First-principles data

## ordered Ta<sub>0.25</sub>Nb<sub>0.75</sub>As<sub>0.5</sub>P<sub>0.5</sub> (No. 8), +0.75% biaxial strain in the (010) plane
DFT-PBEsol results
longest Nb–X distance (X = first-shell neighbor): 2.597 Å
(010) out-of-plane strain: -0.698 %

## HfNb<sub>2</sub>MoN<sub>4</sub> (No. 10), +3% biaxial strain in the (001) plane
DFT-PBEsol results
longest Nb–X distance (X = first-shell neighbor): 2.252 Å
(001) out-of-plane strain: -1.416 %

## NbTi<sub>3</sub>Si<sub>4</sub> (No. 47), +0.5% biaxial strain in the (001) plane
DFT-PBEsol results
longest Nb–X distance (X = first-shell neighbor): 2.878 Å
(001) out-of-plane strain: -0.516 %

## ordered Ta<sub>0.5</sub>Nb<sub>1.5</sub>VC<sub>3</sub> (No. 12), +1.6% uniaxial strain along [010]
DFT-PBEsol results
longest Nb–X distance (X = first-shell neighbor): 2.259 Å
mean lateral strain ε<sub>lat</sub>: -0.376 %

## YNbO<sub>4</sub> (No. 14), -0.5% biaxial strain in the (100) plane
DFT-PBEsol results
longest Nb–X distance (X = first-shell neighbor): 2.033 Å
(100) out-of-plane strain: 0.433 %

## NbMoSe<sub>4</sub> (No. 8), +1.5% uniaxial strain along [100]
r2SCAN+D3(BJ) results
longest Nb–X distance (X = first-shell neighbor): 2.594 Å
mean lateral strain ε<sub>lat</sub>: -0.121 %

## TaNbO<sub>5</sub> (No. 31), +1.5% biaxial strain in the (001) plane
DFT (LDA) results
longest Nb–X distance (X = first-shell neighbor): 2.174 Å
(001) out-of-plane strain: -1.271 %

## TiTaNbRu<sub>3</sub> (No. 25), at 2 GPa
DFT-PBEsol results
longest Nb–X distance (X = first-shell neighbor): 3.264 Å
ΔV/V: -0.779 %

## ScGe2NbO6 (Amm2), -3% biaxial strain in the (001) plane
DFT-PBE results
longest Nb–X distance (X = first-shell neighbor): 1.974 Å
(001) out-of-plane strain: 3.728 %

## HfNbN2 (Imma)
DFT-PBEsol results
longest Nb–X distance (X = first-shell neighbor): 2.239 Å

## CrNbO4 (Cmmm), +1.5% uniaxial strain along [010]
DFT-PBE results
longest Nb–X distance (X = first-shell neighbor): 2.015 Å
mean lateral strain ε<sub>lat</sub>: -0.209 %

## RuV<sub>2</sub>NbO<sub>8</sub> (No. 8), +0.75% uniaxial strain along [001]
DFT-PBEsol results
longest Nb–X distance (X = first-shell neighbor): 2.249 Å
mean lateral strain ε<sub>lat</sub>: -0.204 %

## ordered NbAs<sub>0.125</sub>P<sub>0.875</sub> (No. 5), +0.75% biaxial strain in the (001) plane
DFT-PBE results
longest Nb–X distance (X = first-shell neighbor): 2.605 Å
(001) out-of-plane strain: -0.311 %

## TaNbVN<sub>3</sub> (No. 6), +1.2% biaxial strain in the (100) plane
DFT (r2SCAN) results
longest Nb–X distance (X = first-shell neighbor): 2.236 Å
(100) out-of-plane strain: -0.625 %

## NbWMo<sub>2</sub> (No. 35), +1.5% uniaxial strain along [100]
DFT-PBE results
longest Nb–X distance (X = first-shell neighbor): 3.240 Å
mean lateral strain ε<sub>lat</sub>: -0.379 %

## TiNb<sub>2</sub>Mo<sub>5</sub> (No. 8), -2.4% biaxial strain in the (001) plane
DFT (r2SCAN) results
longest Nb–X distance (X = first-shell neighbor): 3.308 Å
(001) out-of-plane strain: 2.577 %

## Ti<sub>2</sub>Nb<sub>3</sub>Mo<sub>3</sub> (No. 25)
DFT (r2SCAN) results
longest Nb–X distance (X = first-shell neighbor): 3.350 Å

## ordered YTa<sub>0.5</sub>Nb<sub>0.5</sub>O<sub>4</sub> (No. 3), +1.5% uniaxial strain along [010]
DFT-PBE results
longest Nb–X distance (X = first-shell neighbor): 1.992 Å
mean lateral strain ε<sub>lat</sub>: -0.307 %

## TaNbP2 (Pmm2), -1% uniaxial strain along [010]
DFT-PBEsol results
longest Nb–X distance (X = first-shell neighbor): 2.518 Å
mean lateral strain ε<sub>lat</sub>: 0.334 %

## TaNbAs2P2 (Cm), +1% uniaxial strain along [001]
DFT-PBEsol results
longest Nb–X distance (X = first-shell neighbor): 3.296 Å
mean lateral strain ε<sub>lat</sub>: -0.252 %

## RuNbO<sub>4</sub> (No. 65), +2% biaxial strain in the (001) plane
DFT-PBEsol results
longest Nb–X distance (X = first-shell neighbor): 2.010 Å
(001) out-of-plane strain: -2.949 %

## ordered Ta<sub>0.5</sub>Nb<sub>0.5</sub>MoP<sub>2</sub> (No. 38)
DFT (r2SCAN) results
longest Nb–X distance (X = first-shell neighbor): 2.532 Å

## Nb<sub>6</sub>AsP<sub>5</sub> (No. 44)
DFT-PBEsol results
longest Nb–X distance (X = first-shell neighbor): 2.580 Å

## ordered Nb<sub>0.25</sub>Ta<sub>0.75</sub>P (No. 6), +1.2% uniaxial strain along [100]
DFT-PBE results
longest Nb–X distance (X = first-shell neighbor): 2.693 Å
mean lateral strain ε<sub>lat</sub>: -0.364 %

## Ta<sub>2</sub>NbWMo<sub>2</sub> (No. 35)
DFT (r2SCAN) results
longest Nb–X distance (X = first-shell neighbor): 2.817 Å

## Li2TaNbO6 (C2), +0.5% uniaxial strain along [010]
DFT-PBE results
longest Nb–X distance (X = first-shell neighbor): 2.075 Å
mean lateral strain ε<sub>lat</sub>: -0.034 %

## MnNbS<sub>4</sub> (No. 38)
rev-vdW-DF2 results
longest Nb–X distance (X = first-shell neighbor): 2.464 Å

## ZrTaNbN<sub>3</sub> (No. 15), +1% uniaxial strain along [001]
DFT-PBE results
longest Nb–X distance (X = first-shell neighbor): 2.333 Å
mean lateral strain ε<sub>lat</sub>: -0.306 %

## NbMo (No. 65), at 8 GPa
DFT-PBE results
longest Nb–X distance (X = first-shell neighbor): 2.773 Å
ΔV/V: -3.415 %

## Nb4CN3 (Pmm2)
DFT-PBE results
longest Nb–X distance (X = first-shell neighbor): 2.263 Å

## VNbO<sub>4</sub> (No. 65), -1% uniaxial strain along [100]
DFT-PBEsol results
longest Nb–X distance (X = first-shell neighbor): 2.006 Å
mean lateral strain ε<sub>lat</sub>: 0.202 %

## ordered Ta<sub>0.75</sub>Nb<sub>0.25</sub>C (No. 25)
DFT-PBE results
longest Nb–X distance (X = first-shell neighbor): 2.284 Å